Calculated properties

Q: What does DFT-PBEsol give for Sn3Ge4C (P3m1, #156)?
A: The formation energy is 0.37 eV per atom.